Calculated properties

According to DFT (r2SCAN), an O atom (bonded to 1 Ga and 2 Zn; to 1 In, 1 Ga and 2 Zn without the defect; 2.99 Å from the defect) at an O vacancy holding one H (charge +1; as H on metal; the missing O was bonded to 3 In and 1 Zn; nearest metals In at 1.8 Å, Zn at 2.0 Å, In at 2.2 Å, Ga at 3.5 Å and Zn at 3.7 Å) in amorphous In-Ga-Zn oxide (In:Ga:Zn = 2:1:2) (remark: not checked against measurements; a learned potential made the glass; includes a lasting rearrangement of the glass; without the cell's charged background, about 0.2 eV higher per unit of positive charge; with the core hole its sign may differ) has an initial-state O 1s binding energy relative to the average for oxygen in the defect-free film of 0.09 eV and an initial-state contribution to the O 1s binding energy shift, referenced to the same atom with no defect present of -0.34 eV.
According to hybrid DFT (HSE06), nitrogen on the phosphorus site neighboring oxygen on the phosphorus site in 3C-GaP (charge 0, spin 1/2, about Cs symmetry, nucleus: N with 4 Ga at 2.02 to 2.05 Å, part of the defect, 2.05 Å from the atom with the most spin) has a principal component of A(¹⁴N) with the smallest absolute value of 34.3 MHz, a ¹⁴N principal hyperfine coupling constant (middle by magnitude) of 34.4 MHz, a largest-magnitude principal value of the ¹⁴N hyperfine tensor of 44.0 MHz and a core spin-polarisation contribution to the ¹⁴N Fermi contact term of -2.72 MHz.
At the DFT (r2SCAN) level, calcium on the hafnium site neighboring nitrogen on the oxygen site in baddeleyite-type HfO2 (most favourable atomic arrangement for each defect charge) (remark: the supercell may bias an open shell's anisotropy; not checked against measurements) shows a lowest eigenvalue of the elastic dipole tensor in charge state 0 (positive for lattice expansion) of 1.0 eV, a median of the three elastic dipole tensor eigenvalues for the defect with charge 0 (positive when the crystal tends to expand) of 11.3 eV and a P_1 in the 0 charge state (elastic dipole principal values ordered P_1 ≥ P_2 ≥ P_3, positive for dilatation of the crystal) of 19.5 eV.
At the DFT (r2SCAN) level, an O atom (bonded to 2 In and 1 Ga; 2.69 Å from the defect) at an O vacancy (charge +2; the missing O was bonded to 1 In and 2 Ga; nearest metals Ga at 2.1 Å, In at 2.3 Å, Ga at 3.1 Å, Ga at 3.5 Å and In at 3.6 Å) in amorphous indium-gallium oxide (1:5 In:Ga) (remark: such values missed their lab check; a learned potential made the glass) shows a ¹⁷O quadrupole coupling C_Q (eQV_zz/h) of -5.59 MHz and a quadrupolar asymmetry parameter η_Q of 0.52.
At the DFT (r2SCAN) level, a Ga atom (with a share of the trapped electrons; neighbours O at 1.93, 1.93 and 1.96 Å; nearest metal Zn at 2.38 Å; 4.32 Å from the defect) at interstitial H (charge -1; as a hydroxyl; nearest metals Ga at 2.3 Å, Zn at 2.4 Å, Zn at 2.6 Å, Zn at 2.7 Å and Zn at 2.9 Å) in amorphous gallium-zinc oxide (1:1 Ga:Zn) (remark: not checked against measurements; a learned potential made the glass; metals trap two of the electrons; without the cell's charged background, about 0.2 eV higher per unit of positive charge; with the core hole its sign may differ) shows an initial-state Ga 1s binding energy relative to the average for gallium in the defect-free film of -0.11 eV and an initial-state contribution to the Ga 1s binding energy shift, referenced to the same atom with no defect present of -0.31 eV.
At the ωB97M-V/SMD//B3LYP-D4 level, the second intermediate in the aqueous cleavage of the Si-N bond of Si(NHSiH3)2(OH)-NHSiH3 (a cluster model of silicon nitride) by HF2⁻ (3 further explicit waters, etchant at 1 mol/L, associative path; at this point: adduct) shows a Si-N Wiberg bond order (bond to the leaving group) of 0.76 and a partial charge on the leaving nitrogen from intrinsic atomic orbital analysis of -1.19 e.
According to DFT (r2SCAN), cubic NbN (Fm-3m) (stretched along [100] with all other stress components relaxed to a constant 8 GPa hydrostatic pressure, stress and strain in excess of their hydrostatic values) (remark: in r2SCAN the structure is unstable, or nearly so, even before it's strained) has a volume change at 1% tensile strain of 0.7 %, a volume change at 2.5% tensile strain of 1.6 %, a volume change at 5% tensile strain of 3.3 %, a volume change at 7.5% tensile strain of 4.8 %, a volume change at 10% tensile strain of 6.4 % and a volume change at 12.5% tensile strain of 7.9 %.
At the DFT (r2SCAN) level, the nitrogen vacancy neighboring hydrogen in an interstitial position in β-Si3N4 (on N bonded to 3 Si at 1.73 Å on average, magnetization 0 μB per cell at charge 0 and 1 μB per cell at charge -1, not the lowest-energy form at charge -1) (remark: one charge is never the lowest (negative U); such values missed their lab check) shows a luminescence band width at 0 K for capture of a hole by the defect with charge -1 of 0.55 eV.
At the DD-PBE0 on HSE06 geometries level, lanthanum on the zirconium site neighboring hydrogen in an interstitial position in monoclinic ZrO2 (P21/c) (charge +1, spin 1/2, about C1 symmetry, nucleus: Zr with 7 O at 2.01 to 2.37 Å, 2.13 Å from the atom with the most spin) (remark: a lower, rearranged state exists; the isotropic part lacks core polarization) shows a ⁹¹Zr dipolar hyperfine term T (A∥ = a_iso + 2T) of -1.24 MHz.
At the harmonic transition-state theory on r2SCAN+rVV10//rev-vdW-DF2 level, *HCOOH → *HCOO + *H on CH2CHCH2*-precovered Ru(0001), 2.9 CH2CHCH2* nm⁻² (slab cell with a surface area of 1.02 nm²) (remark: the same calculation in rev-vdW-DF2 missed its lab check on clean surfaces' barriers) shows a log10 of the reverse rate constant in s⁻¹ at 300 °C, per site at unit coverages of 0.2.
According to DD-PBE0 on HSE06 geometries, zinc on the indium site neighboring zinc on the indium site in bixbyite In2O3 (Ia-3) (charge -1, spin 1/2, on the In site with 6 O at a mean 2.18 Å and the In site with 6 O at a mean 2.19 Å, about C1 symmetry, nucleus: In with 6 O at 2.14 to 2.25 Å, 2.25 Å from the atom with the most spin) (remark: this charge is never the stable one; the isotropic part lacks core polarization) has a ¹¹⁵In isotropic hyperfine constant of -183 MHz and a ¹¹⁵In anisotropic HF coupling A_aniso (A∥ = A_iso + 2A_aniso) of -3.76 MHz.
According to RPBE, an O adatom on Nb(100) (remark: not checked against measurements) has an adatom binding energy relative to the free atom (negative = bound) of -7.320 eV.
At the HSE06 ΔSCF on r2SCAN geometries level, an In atom (with a share of the trapped electrons; neighbours O at 2.18, 2.19, 2.24 and 2.33 Å; nearest metal In at 3.14 Å; 2.86 Å from the defect) at interstitial H (charge -1; as a hydroxyl; nearest metals Zn at 2.3 Å, In at 2.5 Å, In at 2.7 Å, In at 2.8 Å and In at 2.9 Å) in amorphous In-Zn oxide (In:Zn = 2:1) (remark: not checked against measurements; a learned potential made the glass; it may ionize in a larger cell; metals trap two of the electrons, and in HSE06 such forms are almost never as stable as charge +1; without the cell's charged background, about 0.2 eV higher per unit of positive charge) shows an In 3d binding energy relative to the average for indium in the defect-free film of -0.13 eV.
At the HSE06 (relaxed in HSE06) level, V_O defect in amorphous In-Mg-Zn oxide, In/Mg/Zn = 3/1/2 (mean across sites) (remark: a learned potential made the glass; not checked against measurements; the RPA puts such levels lower in energy; leaves out sites that trap nothing, so probably too deep for the whole film; some of its traps are shallow in r2SCAN, and may ionise in a larger cell) shows a (+2/0) CTL below the CBM of -0.34 eV, a (+2/0) charge transition level below the conduction band minimum, after any downhill hop in each charge state of -0.46 eV and an E_C − ε(+2/0), both charge states at one site of -0.14 eV.
According to hybrid DFT (HSE06), rhodium on the magnesium site in B1 MgO (charge +2, spin 1/2, about D4h symmetry, nucleus: Rh with 6 O at 1.99 to 2.04 Å, part of the defect and with the most spin) (remark: transition-metal guests' couplings missed their lab check; the orbital term is left out, and may be large) has a Fermi contact hyperfine coupling of ¹⁰³Rh of 43.3 MHz and an anisotropic ¹⁰³Rh hyperfine constant b (A∥ = a + 2b) of 25.1 MHz.
At the HISS level, antimony on the yttrium site in bixbyite Y2O3 (on Y bonded to 6 O at 2.28 Å on average, magnetization 0 μB per cell at charge 0 and 1 μB per cell at charge -1, not the lowest-energy form at charge 0) (remark: one charge is never the lowest (negative U); the carrier changes its orbital on the way; one vibration describes it poorly; from an extrapolated curve; such barriers missed their lab check, and real ones can be far lower) shows a classical activation energy for electron capture at charge 0, from the CC diagram of 0.17 eV and a Marcus electron-capture barrier, q = 0 of 0.11 eV.
According to HSE06-D3(BJ)//r2SCAN+rVV10, the reaction PH2* → PH* + H* (decomposition of an adsorbed fragment; the group's H moves to a surface C atom that is two bonds from its site) at two neighbouring top atoms (C-PH2 and bare C) on diamond(111) with H covering the rest of the surface (A_cell = 0.88 nm²) (remark: r2SCAN+rVV10 missed its lab check on barriers) has a barrier height ΔE‡ of 0.34 eV and an activation barrier for the reverse reaction of 1.19 eV.
At the DD-PBE0 on HSE06 geometries level, gallium on the hafnium site neighboring tungsten on the hafnium site in HfZrO4 (Pc) (polar orthorhombic phase, Hf and Zr in alternate (001) planes, charge 0, spin 1/2, about C1 symmetry, nucleus: O with 1 Ga at 2.07 Å, 2 Zr at 2.17 to 2.32 Å and 1 W at 2.21 Å, 2.21 Å from the atom with the most spin) shows a ¹⁷O isotropic hyperfine coupling constant of -1.44 MHz, an anisotropic ¹⁷O hyperfine coupling constant b (A∥ = a + 2b) of -4.06 MHz, a ¹⁷O quadrupole coupling constant of -1.91 MHz and an atomic spin population (Voronoi partitioning) of 0.029 electrons.
According to r2SCAN+rVV10//rev-vdW-DF2, the reaction MoCp2* → Mo(cyclo[CCHCHCHCH])(Cp)* + H* on Mo/Si-terminated tetragonal MoSi2(110) (remark: this method puts whole depositions too far uphill; an adsorbate's ring lies on the surface, and has nearly left its metal) has a reaction energy E_rxn, non-interacting separate adsorbates of -0.21 eV.
At the DFT (r2SCAN) level, an In atom (bonded to 5 O; 2.89 Å from the defect) at interstitial H (charge -1; as a hydroxyl; nearest metals In at 2.8 Å, In at 2.9 Å, Ga at 2.9 Å, In at 3.0 Å and In at 3.1 Å) in amorphous In-Ga oxide (In:Ga = 2:1) (remark: not checked against measurements; a learned potential made the glass; metals trap two of the electrons, and in HSE06 such forms are almost never as stable as charge +1; includes a lasting rearrangement of the glass; without the cell's charged background, about 0.2 eV higher per unit of positive charge; with the core hole its sign may differ) shows an initial-state In 1s binding energy relative to the average for indium in the defect-free film of 0.22 eV and an initial-state contribution to the In 1s binding energy shift, referenced to the same atom with no defect present of 0.18 eV.
At the detailed balance with unit sticking on rev-vdW-DF2 level, Al(EtCp)(CH3)2 adsorbed on Al/Ru-terminated RuAl(110) (remark: this method missed its lab check on binding energies; an adsorbate's ring lies on the surface, and has nearly left its metal) shows a base-10 logarithm of the desorption rate constant in s⁻¹ at 200 °C of -12.6, a base-10 logarithm of the desorption rate constant in s⁻¹ at 300 °C of -6.7 and a base-10 logarithm of the desorption rate constant in s⁻¹ at 400 °C of -2.6.
At the DFT (r2SCAN) level, a Zn atom (bonded to 4 O and 1 H; to 4 O without the defect; 1.85 Å from the defect) at interstitial H (charge -1; as H on metal; nearest metals Ga at 1.6 Å, Zn at 1.9 Å, Ga at 3.0 Å, Ga at 3.2 Å and Ga at 3.2 Å) in amorphous gallium-zinc oxide (5:1 Ga:Zn) (remark: not checked against measurements; a learned potential made the glass; usually not the lowest form at this charge; without the cell's charged background, about 0.2 eV higher per unit of positive charge; with the core hole its sign may differ) shows an initial-state Zn 1s binding energy relative to the average for zinc in the defect-free film of 0.19 eV and an initial-state contribution to the Zn 1s binding energy shift, referenced to the same atom with no defect present of -0.07 eV.
According to r2SCAN+rVV10, W(CO)6 at the θ-TaN(0001) surface, fully NH-terminated on the next N sites (associative (non-dissociative) adsorption at 1.12 nm⁻²) (remark: not checked against measurements; an idealized termination) has a ΔE_ads (negative means binding) of -0.47 eV.
According to RPBE on r2SCAN geometries, an Ge atom occupying an Ti site in amorphous Ti47N33O20 (mean value over the sites sampled) (remark: not checked against measurements; a learned potential made the glass; some hops don't start from their lowest state; sites were chosen for an easy hop of the host's atom) has an E_b(solute–V_Ti), neighbouring pair, positive for attraction of 0.17 eV, a ΔE‡ for the hop into a neighboring Ti vacancy of 0.59 eV and an activation energy offset from titanium self-diffusion by vacancy hopping (migration energy difference minus vacancy binding energy) of -0.56 eV.